Calculated properties

Crystal, System, Functional, Remark, "H/D diffusivity ratio, D_H/D_D, at 100 °C", "H/D diffusivity ratio, D_H/D_D, at 200 °C", "H/D diffusivity ratio, D_H/D_D, at 300 °C", "H/D diffusivity ratio, D_H/D_D, at 400 °C"
amorphous indium gallium zinc oxide (In:Ga:Zn = 4:1:1 in atomic ratio) with interstitial hydrogen, 174-atom model no. 7, r2SCAN + transition-state theory, a learned potential made the glass; not checked against measurements, 2.2, 1.8, 1.6, 1.5
H_i in amorphous InGaZnO4 with a low mass density of 5.53 g/cm³, 168-atom model no. 3, r2SCAN + transition-state theory, a learned potential made the glass; not checked against measurements, 1.3, 1.3, 1.3, 1.3
interstitial H in amorphous In-W oxide (In:W = 14:1), 156-atom sample no. 1, r2SCAN + transition-state theory, a learned potential made the glass; not checked against measurements, 1.1, 1.2, 1.2, 1.3
H interstitial in amorphous Ga-Zn-O (Ga:Zn = 1:5), 150-atom model no. 1, r2SCAN + transition-state theory, a learned potential made the glass; not checked against measurements, 2.0, 1.7, 1.6, 1.5
amorphous indium gallium zinc oxide (In:Ga:Zn = 5:1:6 in atomic ratio) with interstitial hydrogen, 162-atom model no. 3, r2SCAN + transition-state theory, a learned potential made the glass; not checked against measurements, 1.7, 1.6, 1.5, 1.5
H interstitial in amorphous In-Zn-O (In:Zn = 1:5), 150-atom model no. 2, r2SCAN + transition-state theory, a learned potential made the glass; not checked against measurements, 1.6, 1.5, 1.5, 1.4
amorphous indium gallium zinc oxide (In:Ga:Zn = 3:1:2 in atomic ratio) with interstitial hydrogen, 168-atom model no. 7, r2SCAN + transition-state theory, a learned potential made the glass; not checked against measurements, 2.4, 1.9, 1.7, 1.5
interstitial H in amorphous In-Ga-Zn oxide (In:Ga:Zn = 2:1:2), 161-atom sample no. 6, r2SCAN + transition-state theory, a learned potential made the glass; not checked against measurements, 3.0, 2.1, 1.8, 1.6
H interstitial in amorphous In-Ga-O (In:Ga = 2:1), 180-atom model no. 2, r2SCAN + transition-state theory, a learned potential made the glass; not checked against measurements, 2.7, 2.1, 1.8, 1.7
H interstitial in amorphous In-Zn-O (In:Zn = 2:1), 168-atom model no. 6, r2SCAN + transition-state theory, a learned potential made the glass; not checked against measurements, 2.8, 2.1, 1.9, 1.7
a-In2O3 with interstitial H, 180-atom model no. 7, r2SCAN + transition-state theory, a learned potential made the glass; not checked against measurements, 3.1, 2.4, 2.2, 2.0
amorphous indium gallium zinc oxide (In:Ga:Zn = 2:2:1 in atomic ratio) with interstitial hydrogen, 168-atom model no. 7, r2SCAN + transition-state theory, a learned potential made the glass; not checked against measurements, 2.5, 2.1, 1.9, 1.7
H interstitial in amorphous In-Ga-O (In:Ga = 1:1), 180-atom model no. 6, r2SCAN + transition-state theory, a learned potential made the glass; not checked against measurements, 2.2, 1.8, 1.7, 1.6
amorphous indium gallium zinc oxide (In:Ga:Zn = 3:2:1 in atomic ratio) with interstitial hydrogen, 174-atom model no. 2, r2SCAN + transition-state theory, a learned potential made the glass; not checked against measurements, 2.8, 2.2, 1.9, 1.8
amorphous indium gallium zinc oxide (In:Ga:Zn = 2:1:3 in atomic ratio) with interstitial hydrogen, 162-atom model no. 4, r2SCAN + transition-state theory, a learned potential made the glass; not checked against measurements, 2.8, 2.2, 1.9, 1.7
interstitial H in amorphous In-Ga-Zn oxide (In:Ga:Zn = 1:1:2), 162-atom sample no. 7, r2SCAN + transition-state theory, a learned potential made the glass; not checked against measurements, 1.2, 1.2, 1.2, 1.2
interstitial H in amorphous In-Ga-Zn oxide (In:Ga:Zn = 1:4:1), 174-atom sample no. 4, r2SCAN + transition-state theory, a learned potential made the glass; not checked against measurements, 2.2, 1.9, 1.8, 1.7
H interstitial in amorphous In-Ga-O (In:Ga = 1:2), 180-atom model no. 4, r2SCAN + transition-state theory, a learned potential made the glass; not checked against measurements, 2.6, 2.0, 1.8, 1.6
H interstitial in amorphous In-Zn-O (In:Zn = 1:2), 156-atom model no. 5, r2SCAN + transition-state theory, a learned potential made the glass; not checked against measurements, 1.6, 1.5, 1.4, 1.4